First-principles data

[DFT (r2SCAN)] Sc2VO8As (space group I-4m2): hole polaron mass = 15 m_e
[DFT (r2SCAN)] zinc aluminum sulfide (Zn3Al2S6) (space group R3): hole polaron mass = 2.5 m_e
[DFT (r2SCAN)] chalcopyrite copper aluminum diselenide: hole polaron mass = 0.91 m_e
[DFT (r2SCAN)] zirconium tungsten nitride (Zr3WN6) (space group Cmc21): hole polaron mass = 3.7 m_e
[DFT (r2SCAN)] strontium platinum oxide (Sr2Pt3O8) (space group C2/m): hole polaron mass = 8.2 m_e
[DFT (r2SCAN)] Zn2GeSiAs4 (space group I-4): hole polaron mass = 0.32 m_e
[r²SCAN+rVV10 and r²SCAN] magnesium zinc tin arsenide (MgZnSn2As4) (space group I-4): hole polaron mass = 0.43 m_e
[DFT (r2SCAN)] strontium magnesium oxide (SrMg2O3) (space group Immm): hole polaron mass = 3.2 m_e
[DFT (r2SCAN)] strontium dysprosium sulfide (SrDy2S4) (space group Pnma): hole polaron mass = 1.8 m_e
[DFT (r2SCAN)] wurtzite-stannite ZnAg2GeS4: hole polaron mass = 1.0 m_e
[DFT (r2SCAN)] AlInCu2Se2S2 (space group C2): hole polaron mass = 1.4 m_e
[r²SCAN+rVV10 and r²SCAN] NdKGeS4 (space group P21): hole polaron mass = 2.2 m_e
[DFT (r2SCAN)] yttrium dititanate (Y2Ti2O7) (space group C2/m): hole polaron mass = 7.2 m_e
[r²SCAN+rVV10 and r²SCAN] AgLaSeS (space group R-3m): hole polaron mass = 1.9 m_e
[r²SCAN+rVV10 and r²SCAN] NbS3-I (space group P-1): hole polaron mass = 1.8 m_e